First-principles data

At the ωB97M-V//r2SCAN+rVV10 level, the reaction Hf(NMe2)4 → Hf(NMe2)3* + NMe2* (Hf(NMe2)4 = tetrakis(dimethylamido)hafnium) on a-HfO2 slab with 6.7 surface OH per nm² (1.19 nm² supercell) (remark: r2SCAN+rVV10 missed its lab check on barriers; one patch of a glass that a learned potential made) shows a transition-state level, with the zero of energy at the separated reactants of -2.29 eV. At the HSE06 on r2SCAN geometries level, an H atom (of a hydroxyl; nearest O at 0.989 and 1.61 Å; its O has In at 2.11 Å (which has 5 O), In at 2.12 Å (6 O)) at interstitial H (charge -1; as a hydroxyl; nearest metals Ga at 2.6 Å, In at 2.6 Å, In at 2.6 Å, In at 2.7 Å and In at 3.2 Å) in amorphous In-Ga mixed oxide with a molar In-to-Ga ratio of 1:1 (remark: such values missed their lab check, which had only other elements; a learned potential made the glass; it may ionize in a larger cell; metals trap two of the electrons, and in HSE06 such forms are almost never as stable as charge +1) shows a C_Q (e²qQ/h) of ²H of 0.213 MHz and a quadrupole asymmetry parameter η of 0.06. According to HSE06, H_i–Ge_Al in α-alumina (R-3c) (minimum-energy configuration at every charge state) (remark: the supercell may bias an open shell's anisotropy; not checked against measurements) has a minimum eigenvalue of the elastic dipole tensor P(q = -1), electron chemical potential at the VBM (positive for a defect that expands the host) of 9.3 eV, an intermediate principal component of the defect elastic dipole in charge state -1, Fermi energy at the valence-band maximum, positive for a defect that expands the host of 25.5 eV and a largest principal value of the elastic dipole tensor in charge state -1 with the Fermi level at the VBM (positive for lattice expansion) of 25.5 eV. At the r2SCAN level, an O atom (bonded to 3 In and 1 Zn; 3.35 Å from the defect) at an O vacancy (charge +2; the missing O was bonded to 2 In and 2 Zn; nearest metals Zn at 2.4 Å, In at 2.4 Å, In at 2.4 Å, Zn at 2.9 Å and Zn at 3.4 Å) in a-InGaZnO (In:Ga:Zn = 1:1:4) (remark: not checked against measurements; a learned potential made the glass; without the cell's charged background, about 0.2 eV higher per unit of positive charge; with the core hole its sign may differ) shows an O 1s binding energy shift in the initial-state approximation, relative to the O mean in the pristine film of -0.06 eV and an initial-state ΔBE(O 1s) vs. the same atom without the defect of 0.25 eV.